Calculated properties

[DFT-PBEsol] Co3Ge2 [Pnma, No. 62]: shear modulus = 84 GPa, E = 221 GPa
[DFT-r2SCAN] YZrPd2 [Amm2, No. 38]: shear modulus = 28 GPa, E = 79 GPa
[DFT-PBEsol] Li2NiGa [F-43m, No. 216]: shear modulus = 39 GPa, E = 100 GPa
[DFT-r2SCAN] Li2Hf3N4 [P6_3mc, No. 186]: shear modulus = 136 GPa, E = 328 GPa